Calculated properties

formula  space group  case  method  remark  result
GaAl2P3  Cc  O on P's site, site 4a at 0.38 0.25 0.63, in the growth that favours it most  r2SCAN with HSE06 band edges  -  formation energy with Fermi level at valence band top (charge +1) 1.08 eV; formation energy with Fermi level at valence band top (charge -1) 4.49 eV
9R-NiCsF$_{3}$(01$\bar{1}$2) slab  -  outermost layer a half-occupied layer of F, subsurface Cs, from the bulk band edges  HSE06 hybrid DFT  -  electron affinity 1.14 eV
C12H8N4Nd2O14  C2/c  -  r2SCAN+rVV10  4f levels left out  exfoliation energy 42.0 meV/Å²; exfoliation energy 47 meV/atom; exfoliation energy without relaxing the layer 54.2 meV/Å²; layer ionisation energy 6.49 eV
ordered Sb$_{2}$Se$_{1.5}$S$_{1.5}$  #26  H interstitial (H$_\text{i}$)  DD-RSH-CAM  -  transition level above valence band (+1/-1) 1.15 eV; transition level below conduction band (+1/-1) 0.29 eV
β-GaS  #194  substitutional P impurity at the S site (P$_\text{S}$)  r2SCAN+rVV10 with HSE06 band edges  -  zero phonon line (electron capture at charge 0) 1.87 eV; relaxation energy (electron capture at charge 0) 0.34 eV; mean phonon energy (electron capture at charge 0) 25 meV; lower bound on the Huang Rhys factor (electron capture at charge 0) 13.6; classical barrier to nonradiative capture (electron capture at charge 0) 1.76 eV; emission peak if radiative (electron capture at charge 0) 1.54 eV
BeAl2SiN4  I-42m  (110) surface, ending in Al2N2 over BeSiN2, from the bulk band edges  r2SCAN meta-GGA  -  electron affinity 1.98 eV
CaBa$_{2}$Te$_{3}$  #164  missing Te atom (V$_\text{Te}$), 2d position, fractional coordinates 1/3, 2/3, 0.86  r2SCAN+rVV10 with HSE06 band edges  further charges may be stable  unpaired electrons (charge +2) 0.00; unpaired electrons (charge +1) 1; unpaired electrons (charge 0) 0.00
SiC  P63mc  Cu migration by the interstitial mechanism, 4H, charge +1  r2SCAN meta-GGA  -  migration barrier (in all three dimensions) 1.67 eV